compound & symmetry & case & functional & remark & ²⁷Al nuclear quadrupole coupling constant (NQCC) [MHz] \\
\hline
wurtzite AlN & P63mc & Ge on Al's site next to a vacancy of N, charge -1, spin 1/2, about Cs symmetry, nucleus: Al with 4 N at 1.89 to 1.90 Å, 3.27 Å from the atom with the most spin, mean of 2 alike & DD-PBE0 on HSE06 geometries & this charge is never the stable one; the sign means little, as η is near 1 & -1.91 \\